Computed values

Q: What does r²SCAN on HSE06 geometries give for a defect pair of F at an interstitial site and a Cl-for-C substitution in 4H-silicon carbide in P6$_3$mc, hexagonal (4H polytype, charge +1, spin 1/2, on the hexagonal site of C, about C1 symmetry, nucleus: Si with 4 C at 1.87 to 1.91 Å, 3.13 Å from the atom with the most spin)?
A: The local spin population from Voronoi analysis is 0.018 electrons.

Task: estimate the DD-r²SCAN result for Sb on Si's site next to interstitial C in diamond cubic Si in Fd-3m (net spin 0 μB at charge +1 and 1 μB at charge 0) (remark: such values missed their lab check).
Answer: vertical photoluminescence energy for electron capture at charge +1 0.45 eV, vertical optical ionization energy, electron to the conduction band, initial charge state 0 0.74 eV, vertical emission energy for recombination of a valence band hole with the defect in charge state 0 0.41 eV and vertical optical ionization energy, hole to the valence band, initial charge state +1 0.70 eV